First-principles data

We ran rev-vdW-DF2 on a 2-atom molybdenum cluster adsorbed on the α-cristobalite SiO2(101) surface bearing 2.4 trimethylsiloxy and 2.4 OH groups per nm² (best structure from the search, no reaction with the substrate) (remark: the same calculation in r2SCAN+rVV10 missed its lab check; an atom lies within the surface; may include a change of the surface itself; rests on an intact structure that is metastable against reacting with the surface) and found that its energy gain per atom on clustering of isolated adatoms (positive if clustering is favorable) is 2.22 eV and its detachment energy of one atom to an isolated adatom is 4.43 eV.
When an O atom (bonded to 2 In and 2 Zn; 3.96 Å from the defect) at interstitial H (charge +1; as a hydroxyl; nearest metals In at 2.6 Å, In at 2.6 Å, Ga at 2.8 Å, Zn at 3.1 Å and In at 3.1 Å) in low-density a-InGaZnO4 model with ρ = 5.53 g·cm⁻³ is calculated with DFT (r2SCAN) (remark: such values missed their lab check; a learned potential made the glass; includes a lasting rearrangement of the glass), the ¹⁷O quadrupole coupling constant (C_Q) is 2.14 MHz and the electric field gradient asymmetry parameter is 0.69.